Computed values

Crystal; Space group; System; Method; Remark; r²SCAN co-adsorption energy of adjacent H2O fragments [eV]
Cd2SnSiN4; Pmn21; (010) surface; DFT (r2SCAN); on (010), O next to Cd, H to N; -2.15
(10-10)-oriented C14 Mn2Nb surface; -; -; DFT (r2SCAN); on (10−10), next to Mn and Nb; -2.32
(114)-oriented intermetallic Nb7W surface; I4/mmm; -; DFT (r2SCAN); on (114), O next to Nb and W, H to Nb; -2.86
manganese germanide (MnGe2); I4/mcm; (101) surface; DFT (r2SCAN); on (101), next to Ge and Mn; 0.05
titanium cobalt silicide (TiCoSi); Pnma; (101) surface; DFT (r2SCAN); on (101), O next to Co and Ti, H to Co; -3.04
Sm2Cu2Tl; Cmmm; (010) surface; DFT (r2SCAN); on the Sm side of (010), O next to Sm, H to Cu and Sm; -2.86
HfCoSi; Pnma; (101) surface; DFT (r2SCAN); on (101), O next to Hf, H to Co and Hf; -2.83
(130)-oriented Ti6SiC4 surface; Cmcm; -; DFT (r2SCAN); on (130), O next to Ti, H to C; -2.52
nickel silicide (Ni5Si2); Cccm; (110) surface; DFT (r2SCAN); on (110), O next to Ni and Si, H to Ni; -1.44
(110)-oriented B2 CoTi surface; Pm-3m; -; DFT (r2SCAN); on (110), next to Co and Ti; -2.98
MnFe3Al4; P4/mmm; (104) surface; DFT (r2SCAN); on (104), O next to Al, H to Fe; -1.17
zirconium aluminum nitride (Zr4AlN2); P63/mmc; (0001) surface; DFT (r2SCAN); on (0001), next to Zr; -3.57